DFT results

## Be2Ge2AsP3 (C2, No. 5), Li_Be, Δμ at the growth limit of lowest defect ΔHf
r2SCAN with HSE06 band edges results
ΔEf(q = 0) with the Fermi energy at the VBM: 1.77 eV
ΔEf(q = -1) with the Fermi energy at the VBM: 1.80 eV

## Sr3Ga3SbSi2O14 (P321, No. 150), Ge_Sb
r2SCAN with HSE06 band edges results
remark: further charges may be stable
(-/0) charge transition level above the VBM: 1.85 eV
(-/0) charge transition level below the CBM: 3.66 eV